Computed values

Ta₂S₅ [I4/mmm, tetragonal] was studied in DFT (PBEsol), where its ΔH_f equals -0.54 eV per atom.

Li2SrNb2O7 [I4/mmm] was studied in SevenNet-l3i5 (machine-learned potential), where its ΔH_f equals -2.61 eV per atom.

Mo₂TiHfSi₄ [Pmm2, orthorhombic] was studied in DFT (r2SCAN), where its ΔH_f equals -0.30 eV per atom.

Li2MnV3O8 [R3m] was studied in LAK (remark: doubtful: it includes the strain energy of another functional's geometry), where its ΔH_f equals -2.58 eV per atom.

VGe2Sb [P3m1] was studied in DFT (LDA) (remark: doubtful: it includes the strain energy of another functional's geometry), where its ΔH_f equals 0.30 eV per atom.

Within PET-OMat-S (machine-learned potential), NiCo₃Fe [Cm, monoclinic] is found to have a ΔH_f of 0.01 eV per atom.

When TaLiO3 (R3c) is measured, the formation enthalpy is -1419.2 kJ/mol (hexagonal, 298 K). LiNbO3-type TaLiO₃ was studied in MACE-MPA-0 (machine-learned potential), where its ΔH_f equals -2.88 eV per atom.

Within TPSS, ordered ZnS₀.₅Se₀.₅ [P3m1, trigonal] is found to have a ΔH_f of -0.71 eV per atom.

Within MACE-MPA-0 (machine-learned potential), SnBaO₃ [Imma, orthorhombic] is found to have a ΔH_f of -2.33 eV per atom.

Within DFT (LDA), NbTaSi₂C₄ [P3m1, trigonal] (P3m1 order with 10% unlike pairs) (remark: doubtful: it includes the strain energy of another functional's geometry) is found to have a ΔH_f of 0.04 eV per atom.

Within DFT (PBEsol), Hf3Nb3C2N4 [C2/m] is found to have a ΔH_f of -1.39 eV per atom.

Within MACE-MPA-0 (machine-learned potential), Al₅Sc₂BN₈ [P3m1, trigonal] is found to have a ΔH_f of -1.28 eV per atom.